Simulation summary

Crystal  Symmetry  Case  Method  Remark  Electron effective mass m* [m₀]
Sn3GeO8  Pmmm  +1% biaxial strain in the (010) plane  LDA  -  0.14
CH7N7O4  Pc, #7  -  LDA  doubtful  5.99
Zn2Cd3S3Se2  Imm2, #44  -  r2SCAN  -  0.14
Na2AlH5  P4/mmm, #123  (110) in-plane biaxial strain of +2.4%  HSE06  -  0.44
C8H12S4  P-1  at 1 GPa  rVV10  doubtful  2.08
WInO4  P-3m1, #164  -  PBEsol  -  2.08
C18H14N2S4  P21/c, #14  biaxially strained by +1% in the (100) plane, cell otherwise fixed  HSE06+D3(BJ)  doubtful  3.10
InAl4P2As3  Imm2  on the lattice of InGa4P2As3  OFR2  -  0.35